Simulation summary

PBEsol on HSE06 geometries predicts that Li at an interstitial site neighboring a C substitutional on O in monoclinic hafnium oxide (charge 0, spin 1/2, on the O site with 4 Hf at a mean 2.20 Å, about C1 symmetry, nucleus: Hf with 6 O at 2.03 to 2.25 Å and 1 C at 2.31 Å, 2.31 Å from the atom with the most spin) has a local spin population from Voronoi analysis of 0.087 electrons.

DD-PBE0 on HSE06 geometries predicts that Ge on Zr's site next to Si on Zr's site in monoclinic ZrO2 (P21/c) (charge +1, spin 1/2, about C1 symmetry, nucleus: Si with 4 O at 1.64 to 1.68 Å, part of the defect, 2.84 Å from the atom with the most spin) has a local spin population from Voronoi analysis of -0.004 electrons.

HSE gives a Te substitutional neighboring an Au substitutional in diamond cubic silicon (#227) (charge 0, spin 1/2, about Cs symmetry, nucleus: Si with 4 Si at 2.36 to 2.37 Å, 3.81 Å from the atom with the most spin, mean of 2 alike) a local spin population from Voronoi analysis of 0.043 electrons, an atomic s spin population ρ_s (PAW sphere) of 0.003 electrons, a PAW-sphere p spin population of the atom of 0.010 electrons and an atomic d spin population ρ_d (PAW sphere) of 0.004 electrons.

r2SCAN on HSE06 geometries predicts that a Sn substitutional on Ga neighboring a N substitutional on As in zinc-blende gallium arsenide (#216) (charge 0, spin 1/2, about C3v symmetry, nucleus: Ga with 4 As at 2.46 Å, 10.39 Å from the atom with the most spin, mean of 3 alike) (remark: a mean over unlike nuclei or directions) has a local spin population from Voronoi analysis of 0.007 electrons.

PBEsol on HSE06 geometries gives an Ag substitutional on Si in zinc-blende Si0.5Ge0.5 (an ordered alloy, charge 0, spin 1/2, about Cs symmetry, nucleus: Si with 4 Ge at 2.38 to 2.40 Å, 4.67 Å from the atom with the most spin, mean of 2 alike) (remark: not the lowest state that a search found; not HSE06's ground state; may be spin-contaminated; sensitive to the k-mesh) a local spin population from Voronoi analysis of 0.022 electrons.

HSE predicts that B on C's site next to Mg on Si's site in 4H-SiC (P63mc) (4H polytype, charge -2, spin 1/2, on the quasi-cubic site of C and the quasi-cubic site of Si, about C3v symmetry, nucleus: Si with 1 B at 1.89 Å and 3 C at 1.89 to 1.92 Å, 1.89 Å from the atom with the most spin, mean of 3 alike) has a local spin population from Voronoi analysis of 0.019 electrons, an atomic s spin population ρ_s (PAW sphere) of -0.003 electrons, a PAW-sphere p spin population of the atom of -0.006 electrons and an atomic d spin population ρ_d (PAW sphere) of 0.012 electrons.

PBEsol on HSE06 geometries gives Cu at an interstitial site neighboring a C substitutional on O in α-quartz silica (charge +2, spin 1/2, about C1 symmetry, nucleus: Cu with 2 O at 1.86 to 1.89 Å and 1 C at 2.11 Å, part of the defect, 2.11 Å from the atom with the most spin) (remark: may be spin-contaminated) a local spin population from Voronoi analysis of -0.013 electrons.

HSE predicts that Ge on Al's site next to La on Al's site in α-Al2O3 (R-3c) (charge +2, spin 1/2, about C1 symmetry, nucleus: La with 11 O at 2.13 to 3.04 Å, part of the defect, 4.13 Å from the atom with the most spin) has a local spin population from Voronoi analysis of 0.028 electrons, an atomic s spin population ρ_s (PAW sphere) of 0.002 electrons, a PAW-sphere p spin population of the atom of 0.018 electrons, an atomic d spin population ρ_d (PAW sphere) of 0.009 electrons and a f-projected spin magnetization within the atom's PAW sphere of 0.002 electrons.

r2SCAN on HSE06 geometries predicts that H at an interstitial site neighboring a Si substitutional on Y in cubic yttrium oxide (charge +1, spin 1/2, on the Y site with 6 O at a mean 2.28 Å, about C1 symmetry, nucleus: Y with 6 O at 2.22 to 2.34 Å, 3.57 Å from the atom with the most spin) (remark: this charge is never the stable one) has a local spin population from Voronoi analysis of 0.008 electrons.

r2SCAN on HSE06 geometries predicts that interstitial C neighboring a B substitutional in diamond (carbon) (charge 0, spin 1/2, about Cs symmetry, nucleus: C with 2 C at 1.25 to 1.35 Å and 1 B at 1.54 Å, part of the defect and with the most spin) has a local spin population from Voronoi analysis of 0.665 electrons.

r2SCAN on HSE06 geometries predicts that a Hf substitutional on Ga in zinc-blende gallium phosphide (charge -1, spin 1, about C3v symmetry, nucleus: Ga with 4 P at 2.35 to 2.36 Å, 7.73 Å from the atom with the most spin, mean of 6 alike) has a local spin population from Voronoi analysis of 0.005 electrons.

PBEsol on HSE06 geometries gives O on N's site next to Ti on Al's site in wurtzite AlN (P63mc) (charge -1, spin 3/2, about C1 symmetry, nucleus: Ti with 3 N at 2.06 to 2.21 Å and 1 O at 2.16 Å, part of the defect and with the most spin) a local spin population from Voronoi analysis of 1.760 electrons.

r2SCAN on HSE06 geometries predicts that a Co substitutional on Mg in cubic MgO (magnesium oxide) (#225) (charge 0, spin 3/2, about D2h symmetry, nucleus: Co with 6 O at 2.12 to 2.13 Å, part of the defect and with the most spin) has a local spin population from Voronoi analysis of 2.657 electrons.

HSE predicts that Mn on In's site in zinc-blende InP (F-43m) (charge -1, spin 5/2, about Td symmetry, nucleus: P with 1 Mn at 2.48 Å and 3 In at 2.54 Å, 2.48 Å from the atom with the most spin, mean of 4 alike) has a local spin population from Voronoi analysis of 0.015 electrons, a PAW-sphere p spin population of the atom of -0.016 electrons and an atomic d spin population ρ_d (PAW sphere) of 0.006 electrons.

DD-PBE0 on HSE06 geometries gives Ti at an interstitial site in diamond-cubic germanium (at the measured lattice, charge +1, spin 3/2, about Td symmetry, nucleus: Ge with 4 Ge at 2.44 to 2.52 Å and 1 Ti at 2.88 Å, 2.88 Å from the atom with the most spin, mean of 6 alike) a local spin population from Voronoi analysis of 0.102 electrons.

HSE predicts that a F substitutional on O neighboring a F substitutional on O in zircon-type hafnium silicate (charge +1, spin 1/2, about C2 symmetry, nucleus: Hf with 8 O at 2.11 to 2.27 Å, 3.66 Å from the atom with the most spin, mean of 2 alike) (remark: this charge is never the stable one) has a local spin population from Voronoi analysis of 0.005 electrons and an atomic d spin population ρ_d (PAW sphere) of 0.004 electrons.